{"compound": "ordered SnTe₀.₂₅S₁.₇₅", "space_group": "P3m1, #156", "system": "sheet, 1 layer", "method": "r²SCAN", "remark": "doubtful: it includes the strain energy of another functional's geometry", "ΔHf [eV per atom]": -0.43}
{"compound": "Au₂Ag₂In", "space_group": "R3m, #160", "system": "neutral Au vacancy defect (next to 9 Au and 3 In), 35-atom cell, from the pure elements", "method": "GGA-PBEsol", "defect formation enthalpy ΔHf [eV]": 0.44}
{"compound": "MgCrPd₆", "space_group": "P4/mmm, #123", "system": "neutral H interstitial defect, 32-atom cell", "method": "HSE", "DOS within ~0.4 eV of EF [states/eV per atom]": 0.524, "spin polarisation in the vicinity of the Fermi level [%]": -24.51, "total magnetic moment per cell [Bohr magnetons]": 2.364, "largest local magnetic moment (spin contribution) [Bohr magnetons]": 3.690}
{"compound": "ordered Ge₃.₅Si₃.₅C", "space_group": "P1, #1", "system": "Sn atom occupying a Si lattice site (site 2 of 7), 1 in 14", "method": "r²SCAN", "calculated HOMO-LUMO energy gap ΔEHL [eV]": 0.000}
{"compound": "NaCaCoH₆(1 1 0)", "space_group": "F4̄3m, #216", "system": "9.8 Å film", "method": "GGA-PBEsol", "VBM depth below vacuum [eV]": 4.60}
{"compound": "Mg₂Au", "space_group": "Pnma, #62", "system": "neutral Mg vacancy defect (site 1 of 2), 24-atom cell, Mg-rich", "method": "MACE-MPA-0 (machine-learned potential)", "defect formation enthalpy ΔHf [eV]": 1.08}
{"compound": "LiScI₄", "space_group": "C2/m, #12", "system": "sheet, 4 layers", "method": "rVV10", "VBM depth below vacuum [eV]": 6.16}
{"compound": "Pd₂₀Te₇", "space_group": "R3̄, #148", "system": "Bi atom occupying a Pd lattice site (site 3 of 4), 1 in 20", "method": "SG4", "remark": "doubtful: it includes the strain energy of another functional's geometry", "substitution energy E_sub [eV]": 0.74}